WTa2Zr2C5 (space group Cm, #8) by r²SCAN -> electronic DOS in a window of about ±0.4 eV centered on the Fermi energy 0.283 states/eV per atom
Mg2Rh2Si (space group P4/mbm) by HSE06 -> electronic DOS in a window of about ±0.4 eV centered on the Fermi energy 0.318 states/eV per atom
Ti15Te10Br2 (space group Cm, #8), close dopant pair by optPBE-vdW -> electronic DOS in a window of about ±0.4 eV centered on the Fermi energy 0.836 states/eV per atom
V5BGe3 (space group P6_3/mcm, #193), Al_B center, 1 in every 4 substituted by r²SCAN -> electronic DOS in a window of about ±0.4 eV centered on the Fermi energy 0.691 states/eV per atom
SnSb3 (space group Pmm2, #25), neutral V_Sb center (next to 6 Sb), 32-atom supercell by LDA -> electronic DOS in a window of about ±0.4 eV centered on the Fermi energy 0.482 states/eV per atom
NbS2, P_S center in a sheet, 1 in every 24 substituted by GAM -> electronic DOS in a window of about ±0.4 eV centered on the Fermi energy 0.382 states/eV per atom
Y3La3PSb5 (space group P1, #1) by PBEsol -> electronic DOS in a window of about ±0.4 eV centered on the Fermi energy 0.211 states/eV per atom, excess enthalpy over a mechanical mixture of C2/m La6PSb5 and C2/m Y6PSb5 11.20 meV per atom
Cr3Si-type RhNb3, Au_Rh center, x_Au = 6.25% by HSE06 -> electronic DOS in a window of about ±0.4 eV centered on the Fermi energy 0.612 states/eV per atom